r2SCAN run on C substituting for Si at the coincidence interface of Si-terminated NiSi2(111) with O-terminated α-quartz SiO2(0001), substituting for Si 0.7 Å from the interface plane, one solute atom per 0.88 nm², matched at 7:4 surface cells, rotated by 19.1°, SiO2 strained by 2.4% and 2.4% (remark: not checked against measurements; an idealized interface, with no sites tried inside the SiO2; the partner has distorted) finished: segregation energy from its most stable form, off the lattice sites beside an empty Si site, in bulk NiSi2 (negative if bound) = -2.24 eV